RbLu2OF5 in No. 6 | HSE06 | calculated VBM–CBM gap 6.61 eV